Relaxed structures from a DFT study of interstitial C at the Lomer edge dislocation in Ge (Fd-3m)

They can include metastable forms and reference structures, such as a clean host or a free molecule. Learned potentials proposed many of the starting structures, and made any amorphous part.

The defect in the dipole's cell (CGe560), relaxed in r2SCAN:
561
Lattice="19.962 -20.1924 -2.0262 19.9653 20.1924 1.9898 0 0 16.0607" pbc="T T T"
Ge 20.043 -18.034 -0.018
Ge 22.148 -16.596 -0.022
Ge 18.179 -16.53 -0.015
Ge 20.489 -12.268 -0.018
Ge 24.487 -12.295 -0.025
Ge 16.587 -12.204 -0.014
Ge 12.658 -12.078 -0.011
Ge 26.555 -10.889 -0.027
Ge 10.644 -10.756 -0.01
Ge 14.663 -10.757 -0.013
Ge 18.56 -10.788 -0.016
Ge 22.499 -10.823 -0.022
Ge 8.645 -6.769 -0.008
Ge 12.643 -6.768 -0.012
Ge 16.522 -6.604 -0.014
Ge 28.426 -6.568 -0.033
Ge 32.788 -6.557 -0.025
Ge 20.4 -6.489 -0.02
Ge 24.443 -6.452 -0.024
Ge 10.643 -5.474 -0.01
Ge 30.601 -5.42 -0.03
Ge 6.78 -5.263 -0.008
Ge 14.508 -5.263 -0.012
Ge 18.36 -5.055 -0.017
Ge 22.345 -5.036 -0.021
Ge 26.424 -4.96 -0.026
Ge 34.796 -4.958 -0.031
C 30.564 -3.57 -0.027
Ge 9.398 -1.313 -0.01
Ge 11.891 -1.313 -0.011
Ge 5.633 -0.824 -0.005
Ge 15.656 -0.823 -0.016
Ge 1.601 -0.745 -0.003
Ge 19.689 -0.746 -0.018
Ge 23.73 -0.685 -0.021
Ge 37.49 -0.682 -0.036
Ge 27.771 -0.485 -0.026
Ge 33.448 -0.485 -0.03
Ge 30.605 -2.92 1.771
Ge 19.679 -19.444 1.989
Ge 22.327 -15.165 1.988
Ge 18.359 -15.119 1.994
Ge 24.417 -13.754 1.987
Ge 20.397 -13.692 1.99
Ge 16.518 -13.573 1.994
Ge 10.644 -9.42 1.997
Ge 14.664 -9.417 1.993
Ge 18.561 -9.394 1.991
Ge 22.499 -9.37 1.984
Ge 26.529 -9.414 2.002
Ge 30.609 -9.409 1.99
Ge 8.63 -8.099 1.999
Ge 12.657 -8.098 1.996
Ge 16.589 -7.974 1.993
Ge 28.55 -7.953 2.033
Ge 20.49 -7.917 1.988
Ge 24.502 -7.925 1.985
Ge 10.644 -4.173 1.997
Ge 6.868 -3.902 1.999
Ge 14.422 -3.902 1.995
Ge 18.177 -3.638 1.989
Ge 22.165 -3.596 1.985
Ge 26.293 -3.484 1.982
Ge 34.929 -3.483 1.977
Ge 8.872 -2.599 1.997
Ge 12.417 -2.601 1.997
Ge 5.188 -2.22 2.002
Ge 16.101 -2.219 1.992
Ge 20.055 -2.154 1.989
Ge 24.082 -2.108 1.982
Ge 37.136 -2.106 1.967
Ge 28.179 -1.857 1.997
Ge 33.038 -1.86 1.991
Ge 8.272 1.963 2.001
Ge 13.019 1.963 1.994
Ge 4.1 2.107 2.005
Ge 17.191 2.108 1.991
Ge 21.212 2.157 1.988
Ge 25.141 2.25 1.991
Ge 36.078 2.251 1.98
Ge 28.841 2.621 1.984
Ge 32.378 2.619 1.984
Ge 10.644 3.226 1.998
Ge 6.298 3.485 2.001
Ge 14.991 3.485 1.995
Ge 19.105 3.597 1.991
Ge 23.073 3.662 1.989
Ge 26.834 3.92 1.983
Ge 34.383 3.92 1.98
Ge 30.61 4.196 1.984
Ge 8.612 7.792 1.998
Ge 12.68 7.792 1.997
Ge 16.767 7.898 1.994
Ge 20.765 7.925 1.989
Ge 24.666 7.989 1.984
Ge 28.596 8.114 1.982
Ge 10.645 9.282 1.998
Ge 14.696 9.305 1.996
Ge 18.753 9.369 1.992
Ge 22.693 9.405 1.985
Ge 26.59 9.434 1.983
Ge 24.732 13.589 1.983
Ge 16.813 13.741 1.993
Ge 20.853 13.704 1.989
Ge 22.893 15.136 1.987
Ge 18.909 15.158 1.99
Ge 30.607 -4.737 3.783
Ge 20.041 -18.037 3.998
Ge 22.146 -16.597 3.996
Ge 18.179 -16.532 4.004
Ge 20.491 -12.264 3.997
Ge 24.485 -12.295 4.001
Ge 16.587 -12.202 4.001
Ge 12.66 -12.074 4.003
Ge 26.553 -10.888 4.011
Ge 10.644 -10.754 4.005
Ge 14.664 -10.754 4.002
Ge 18.561 -10.787 4
Ge 22.501 -10.819 3.995
Ge 8.645 -6.769 4.006
Ge 12.643 -6.768 4.003
Ge 16.521 -6.604 4.001
Ge 20.399 -6.489 3.994
Ge 24.434 -6.451 3.988
Ge 28.568 -6.313 3.951
Ge 32.65 -6.312 3.951
Ge 10.643 -5.474 4.005
Ge 6.78 -5.262 4.007
Ge 14.508 -5.263 4.003
Ge 18.359 -5.055 3.997
Ge 22.341 -5.032 3.992
Ge 26.409 -4.959 3.98
Ge 34.808 -4.959 3.975
Ge 9.398 -1.313 4.005
Ge 11.891 -1.313 4.005
Ge 5.632 -0.824 4.011
Ge 15.656 -0.823 4
Ge 1.6 -0.747 4.013
Ge 19.69 -0.747 3.997
Ge 23.731 -0.69 3.993
Ge 37.489 -0.688 3.979
Ge 27.778 -0.499 4.015
Ge 33.442 -0.5 4.006
Ge 7.861 0.55 4.009
Ge 13.427 0.55 4.002
Ge 3.756 0.691 4.013
Ge 17.533 0.692 3.998
Ge 21.574 0.748 3.994
Ge 25.574 0.863 4.006
Ge 35.646 0.865 3.995
Ge 29.36 1.328 3.993
Ge 31.86 1.328 3.993
Ge 10.646 4.757 4.008
Ge 6.429 4.943 4.011
Ge 14.862 4.943 4.004
Ge 18.928 5.028 4
Ge 22.895 5.072 3.998
Ge 26.747 5.279 3.991
Ge 34.472 5.279 3.987
Ge 30.61 5.494 3.991
Ge 8.589 6.284 4.011
Ge 12.7 6.284 4.009
Ge 16.835 6.438 4.005
Ge 20.857 6.501 3.999
Ge 24.734 6.62 3.992
Ge 28.61 6.786 3.991
Ge 32.609 6.788 3.988
Ge 14.726 10.778 4.026
Ge 18.754 10.823 3.998
Ge 22.693 10.8 3.993
Ge 26.59 10.774 3.99
Ge 24.665 12.218 3.991
Ge 16.751 12.267 4.002
Ge 20.763 12.275 3.996
Ge 19.091 16.597 3.997
Ge 23.078 16.554 3.994
Ge 21.199 18.039 3.994
Ge 12.706 12.239 4.061
Ge 30.61 -3.236 5.914
Ge 19.672 -19.447 6.004
Ge 22.325 -15.165 6.006
Ge 18.363 -15.115 6.006
Ge 24.416 -13.753 6.007
Ge 20.399 -13.688 6.005
Ge 16.519 -13.572 6.009
Ge 10.644 -9.419 6.013
Ge 14.664 -9.416 6.009
Ge 18.563 -9.392 6.007
Ge 22.505 -9.365 6
Ge 26.575 -9.345 5.993
Ge 30.609 -9.344 5.991
Ge 8.629 -8.098 6.014
Ge 12.658 -8.097 6.011
Ge 16.59 -7.973 6.009
Ge 20.493 -7.915 6.003
Ge 24.507 -7.917 5.998
Ge 28.593 -7.821 5.982
Ge 10.644 -4.174 6.013
Ge 6.869 -3.903 6.014
Ge 14.421 -3.903 6.011
Ge 18.176 -3.639 6.005
Ge 22.162 -3.599 6
Ge 26.279 -3.495 5.992
Ge 34.94 -3.493 5.986
Ge 8.872 -2.6 6.013
Ge 12.417 -2.601 6.012
Ge 5.188 -2.221 6.018
Ge 16.101 -2.22 6.007
Ge 20.054 -2.155 6.004
Ge 24.079 -2.111 5.999
Ge 37.139 -2.11 5.984
Ge 28.234 -1.953 5.985
Ge 32.982 -1.953 5.979
Ge 8.271 1.963 6.018
Ge 13.019 1.963 6.011
Ge 4.099 2.106 6.021
Ge 17.191 2.107 6.007
Ge 21.213 2.155 6.004
Ge 25.142 2.243 6.013
Ge 36.076 2.244 6.002
Ge 28.839 2.621 5.997
Ge 32.379 2.62 5.996
Ge 10.644 3.225 6.016
Ge 6.297 3.485 6.018
Ge 14.991 3.485 6.013
Ge 19.106 3.596 6.008
Ge 23.074 3.66 6.009
Ge 26.832 3.918 5.998
Ge 34.386 3.918 5.995
Ge 30.609 4.196 6
Ge 8.614 7.798 6.022
Ge 12.679 7.798 6.02
Ge 16.769 7.896 6.021
Ge 20.762 7.93 6.003
Ge 24.666 7.99 5.999
Ge 28.595 8.118 5.997
Ge 10.646 9.293 6.032
Ge 14.701 9.303 6.035
Ge 18.751 9.373 6.008
Ge 22.692 9.407 6.001
Ge 26.589 9.436 5.998
Ge 24.733 13.589 5.998
Ge 16.822 13.741 6.006
Ge 20.855 13.705 6.003
Ge 22.894 15.137 6.001
Ge 18.912 15.161 6.003
Ge 20.038 -18.039 8.011
Ge 22.142 -16.601 8.008
Ge 18.177 -16.533 8.008
Ge 20.494 -12.262 8.012
Ge 24.501 -12.274 8.006
Ge 16.588 -12.202 8.016
Ge 12.659 -12.074 8.018
Ge 10.643 -10.754 8.02
Ge 14.664 -10.754 8.017
Ge 18.562 -10.786 8.014
Ge 22.504 -10.816 8.008
Ge 26.573 -10.849 8.004
Ge 8.645 -6.77 8.022
Ge 12.643 -6.768 8.019
Ge 16.521 -6.604 8.017
Ge 20.399 -6.488 8.011
Ge 24.435 -6.449 8.006
Ge 28.565 -6.307 8.002
Ge 32.653 -6.306 8.002
Ge 10.643 -5.474 8.02
Ge 6.78 -5.263 8.022
Ge 14.508 -5.263 8.018
Ge 18.359 -5.055 8.013
Ge 22.341 -5.032 8.01
Ge 26.408 -4.953 8.005
Ge 34.808 -4.953 7.999
Ge 30.608 -4.759 8.002
Ge 9.398 -1.314 8.02
Ge 11.891 -1.314 8.02
Ge 5.631 -0.826 8.026
Ge 15.658 -0.825 8.015
Ge 1.596 -0.748 8.028
Ge 19.694 -0.748 8.012
Ge 23.737 -0.696 8.009
Ge 37.481 -0.693 7.995
Ge 27.84 -0.549 8.005
Ge 33.378 -0.549 8
Ge 7.86 0.548 8.024
Ge 13.428 0.548 8.017
Ge 3.753 0.688 8.028
Ge 17.535 0.69 8.013
Ge 21.58 0.745 8.009
Ge 25.603 0.833 8.008
Ge 35.615 0.834 7.997
Ge 29.363 1.328 8.003
Ge 31.855 1.328 8.002
Ge 10.646 4.759 8.024
Ge 6.429 4.945 8.027
Ge 14.861 4.945 8.021
Ge 18.928 5.027 8.018
Ge 22.888 5.078 8.009
Ge 26.747 5.28 8.004
Ge 34.471 5.28 8.001
Ge 30.61 5.499 8.002
Ge 8.59 6.288 8.029
Ge 12.7 6.288 8.027
Ge 16.836 6.437 8.026
Ge 20.853 6.506 8.012
Ge 24.733 6.62 8.006
Ge 28.609 6.789 8.004
Ge 32.61 6.791 8.001
Ge 14.68 10.848 8.015
Ge 18.75 10.827 8.014
Ge 22.691 10.802 8.008
Ge 26.589 10.775 8.006
Ge 24.664 12.219 8.006
Ge 16.746 12.276 8.015
Ge 20.759 12.278 8.01
Ge 12.66 12.372 8.007
Ge 19.094 16.595 8.012
Ge 23.079 16.553 8.01
Ge 21.2 18.038 8.009
Ge 19.678 -19.445 10.021
Ge 22.325 -15.165 10.011
Ge 18.359 -15.119 10.017
Ge 24.415 -13.755 10.004
Ge 20.396 -13.691 10.016
Ge 16.518 -13.572 10.023
Ge 10.644 -9.42 10.028
Ge 14.664 -9.417 10.025
Ge 18.563 -9.393 10.023
Ge 22.504 -9.365 10.016
Ge 26.575 -9.345 10.014
Ge 30.608 -9.344 10.012
Ge 8.629 -8.099 10.03
Ge 12.658 -8.098 10.026
Ge 16.59 -7.974 10.024
Ge 20.493 -7.915 10.019
Ge 24.506 -7.918 10.015
Ge 28.592 -7.822 10.022
Ge 10.644 -4.175 10.028
Ge 6.868 -3.903 10.03
Ge 14.421 -3.903 10.026
Ge 18.176 -3.639 10.02
Ge 22.161 -3.599 10.018
Ge 26.278 -3.494 10.018
Ge 34.94 -3.494 10.012
Ge 8.872 -2.6 10.028
Ge 12.416 -2.602 10.028
Ge 5.188 -2.221 10.033
Ge 16.101 -2.22 10.023
Ge 20.054 -2.155 10.021
Ge 24.078 -2.111 10.02
Ge 37.138 -2.11 10.005
Ge 28.234 -1.953 10.025
Ge 32.982 -1.953 10.021
Ge 8.271 1.961 10.031
Ge 13.02 1.961 10.024
Ge 4.098 2.105 10.035
Ge 17.193 2.106 10.02
Ge 21.216 2.151 10.018
Ge 25.141 2.244 10.002
Ge 36.074 2.243 9.993
Ge 28.84 2.622 10.009
Ge 32.379 2.619 10.008
Ge 10.644 3.222 10.028
Ge 6.296 3.482 10.031
Ge 14.993 3.482 10.025
Ge 19.112 3.591 10.022
Ge 23.074 3.661 10.011
Ge 26.832 3.918 10.01
Ge 34.385 3.918 10.006
Ge 30.61 4.196 10.005
Ge 8.62 7.818 10.029
Ge 12.672 7.818 10.027
Ge 16.753 7.919 10.024
Ge 20.76 7.931 10.019
Ge 24.664 7.991 10.013
Ge 28.594 8.118 10.012
Ge 10.645 9.328 10.028
Ge 14.679 9.344 10.026
Ge 18.748 9.376 10.022
Ge 22.691 9.408 10.015
Ge 26.588 9.436 10.013
Ge 24.733 13.588 10.014
Ge 16.82 13.744 10.024
Ge 20.854 13.705 10.02
Ge 22.894 15.137 10.017
Ge 18.912 15.162 10.02
Ge 30.609 -3.237 10.09
Ge 20.042 -18.034 12.026
Ge 22.147 -16.596 12.021
Ge 18.179 -16.53 12.025
Ge 20.49 -12.266 12.026
Ge 24.484 -12.297 12.009
Ge 16.587 -12.204 12.031
Ge 12.658 -12.077 12.033
Ge 26.551 -10.891 11.995
Ge 10.644 -10.756 12.035
Ge 14.663 -10.757 12.032
Ge 18.56 -10.788 12.029
Ge 22.5 -10.821 12.021
Ge 8.645 -6.77 12.038
Ge 12.643 -6.769 12.034
Ge 16.521 -6.604 12.032
Ge 20.398 -6.489 12.027
Ge 24.433 -6.452 12.024
Ge 10.643 -5.474 12.036
Ge 6.78 -5.263 12.038
Ge 14.508 -5.263 12.034
Ge 18.359 -5.055 12.029
Ge 22.341 -5.032 12.027
Ge 26.408 -4.96 12.028
Ge 34.807 -4.959 12.024
Ge 9.399 -1.314 12.036
Ge 11.891 -1.314 12.035
Ge 5.631 -0.825 12.041
Ge 15.657 -0.824 12.03
Ge 1.599 -0.747 12.044
Ge 19.691 -0.747 12.028
Ge 23.731 -0.692 12.026
Ge 37.487 -0.689 12.011
Ge 27.775 -0.498 11.996
Ge 33.439 -0.501 11.993
Ge 7.861 0.548 12.039
Ge 13.428 0.548 12.032
Ge 3.755 0.689 12.043
Ge 17.534 0.69 12.028
Ge 21.576 0.746 12.027
Ge 25.572 0.864 12.008
Ge 35.643 0.864 12
Ge 29.359 1.328 12.012
Ge 31.858 1.328 12.012
Ge 10.646 4.759 12.032
Ge 6.429 4.945 12.035
Ge 14.862 4.945 12.028
Ge 18.929 5.027 12.024
Ge 22.894 5.072 12.021
Ge 26.746 5.279 12.017
Ge 34.471 5.279 12.013
Ge 30.61 5.494 12.013
Ge 8.59 6.288 12.029
Ge 12.7 6.288 12.027
Ge 16.836 6.439 12.022
Ge 20.857 6.502 12.024
Ge 24.734 6.62 12.02
Ge 28.61 6.786 12.017
Ge 32.608 6.788 12.014
Ge 14.68 10.848 12.037
Ge 18.749 10.828 12.03
Ge 22.691 10.801 12.023
Ge 26.589 10.774 12.022
Ge 24.664 12.219 12.022
Ge 16.746 12.276 12.032
Ge 20.76 12.277 12.027
Ge 12.66 12.371 12.047
Ge 19.093 16.595 12.03
Ge 23.078 16.553 12.025
Ge 21.199 18.038 12.026
Ge 28.567 -6.314 12.052
Ge 32.649 -6.313 12.052
Ge 30.607 -4.738 12.221
Ge 19.682 -19.441 14.035
Ge 22.327 -15.164 14.03
Ge 18.36 -15.119 14.036
Ge 24.417 -13.754 14.024
Ge 20.396 -13.692 14.033
Ge 16.518 -13.574 14.039
Ge 10.644 -9.421 14.043
Ge 14.663 -9.418 14.04
Ge 18.56 -9.394 14.037
Ge 22.499 -9.37 14.031
Ge 26.527 -9.417 14.003
Ge 30.609 -9.409 14.013
Ge 8.63 -8.099 14.045
Ge 12.657 -8.098 14.041
Ge 16.588 -7.975 14.039
Ge 28.546 -7.959 13.966
Ge 20.49 -7.918 14.034
Ge 24.501 -7.926 14.028
Ge 10.644 -4.174 14.043
Ge 6.868 -3.903 14.045
Ge 14.422 -3.903 14.041
Ge 18.177 -3.638 14.036
Ge 22.165 -3.597 14.033
Ge 26.291 -3.485 14.027
Ge 34.926 -3.482 14.022
Ge 8.872 -2.6 14.043
Ge 12.417 -2.602 14.043
Ge 5.188 -2.221 14.049
Ge 16.101 -2.22 14.038
Ge 20.055 -2.154 14.036
Ge 24.083 -2.108 14.038
Ge 37.136 -2.106 14.022
Ge 28.175 -1.857 14.012
Ge 33.034 -1.86 14.011
Ge 8.271 1.963 14.045
Ge 13.019 1.963 14.038
Ge 4.1 2.107 14.049
Ge 17.191 2.108 14.035
Ge 21.212 2.157 14.032
Ge 25.141 2.249 14.024
Ge 36.078 2.252 14.014
Ge 28.84 2.62 14.021
Ge 32.378 2.619 14.02
Ge 10.644 3.225 14.04
Ge 6.298 3.485 14.043
Ge 14.991 3.485 14.037
Ge 19.105 3.597 14.034
Ge 23.073 3.662 14.03
Ge 26.834 3.92 14.025
Ge 34.383 3.92 14.021
Ge 30.609 4.196 14.021
Ge 8.614 7.798 14.036
Ge 12.679 7.798 14.034
Ge 16.77 7.897 14.029
Ge 20.764 7.927 14.033
Ge 24.666 7.989 14.029
Ge 28.596 8.114 14.026
Ge 10.646 9.293 14.023
Ge 14.7 9.305 14.019
Ge 18.752 9.372 14.035
Ge 22.693 9.406 14.031
Ge 26.59 9.434 14.028
Ge 24.733 13.588 14.029
Ge 16.821 13.741 14.042
Ge 20.855 13.704 14.036
Ge 22.894 15.137 14.033
Ge 18.912 15.161 14.038
Ge 30.6 -2.92 14.236
Ge 13.427 0.55 16.047
Ge 17.532 0.692 16.043
Ge 21.571 0.75 16.04
Ge 25.571 0.87 16.038
Ge 35.647 0.872 16.027
Ge 29.36 1.336 16.033
Ge 31.859 1.336 16.033
Ge 10.646 4.757 16.048
Ge 14.862 4.943 16.046
Ge 18.927 5.029 16.042
Ge 22.894 5.073 16.04
Ge 26.747 5.278 16.035
Ge 34.471 5.278 16.031
Ge 30.61 5.49 16.033
Ge 8.589 6.284 16.047
Ge 12.7 6.284 16.045
Ge 16.835 6.438 16.043
Ge 20.857 6.501 16.041
Ge 24.735 6.619 16.036
Ge 28.611 6.785 16.034
Ge 32.608 6.787 16.031
Ge 14.725 10.78 16.029
Ge 18.755 10.821 16.046
Ge 22.693 10.799 16.039
Ge 26.59 10.772 16.036
Ge 12.704 12.243 15.998
Ge 24.665 12.218 16.037
Ge 16.752 12.267 16.045
Ge 20.762 12.275 16.042
Ge 19.091 16.597 16.045
Ge 23.077 16.554 16.041
Ge 21.199 18.038 16.041
Ge 7.862 0.55 16.053
Ge 3.757 0.691 16.057
Ge 6.429 4.943 16.052
